Calculated properties

Cu2O (Pn-3m), neutral O interstitial, 24-atom cell, O-rich / MACE-MPA-0 (machine-learned potential) / ΔEf 0.2 eV
FeNiB2 (#11) / DFT-LDA / calculated band-gap energy 0.0 eV